Simulation summary

Cr$_{3}$V$_{2}$Ge (space group P6$_{3}$/mmc) by r2SCAN => L* 82, a* 1, b* -2, CIELAB chroma C* 2
Rh6Be5As (space group Cmmm) by r2SCAN => L* 73, a* 0.00, b* -2, CIELAB chroma C* 2
SnSc$_{4}$N$_{2}$S (space group P$\bar{6}$m2) by r2SCAN => L* 73, a* 0.00, b* 8, CIELAB chroma C* 8
Pt$_{5}$Pd$_{2}$Mg (space group I4/mmm) by r2SCAN => L* 88, a* 0.00, b* 4, CIELAB chroma C* 4
V$_{2}$Ti$_{3}$P$_{3}$ (space group P6$_{3}$/mcm) by r2SCAN => L* 80, a* 0.00, b* 5, CIELAB chroma C* 5
Ba2Cu12Zn5 (space group R-3m) by r2SCAN => L* 87, a* 3, b* 9, CIELAB chroma C* 9
BiGaMg$_{14}$ (space group P$\bar{6}$m2) by r2SCAN => L* 94, a* 0.00, b* 0.00, CIELAB chroma C* 0.00
Ga$_{2}$PdMgLa (space group Imm2) by r2SCAN => L* 79, a* 2, b* 4, CIELAB chroma C* 4
Bi$_{3}$InPd$_{12}$ (space group P4/mmm) by r2SCAN => L* 85, a* 0.00, b* 1, CIELAB chroma C* 1
Al$_{2}$Pt$_{3}$Sc (space group P6$_{3}$/mmc) by r2SCAN => L* 71, a* 6, b* 0.00, CIELAB chroma C* 6
NiCa (space group Pnma) by r2SCAN => L* 76, a* -1, b* -2, CIELAB chroma C* 2
Pt$_{5}$IrRh$_{6}$ (space group Immm) by r2SCAN => L* 91, a* 0.00, b* 2, CIELAB chroma C* 2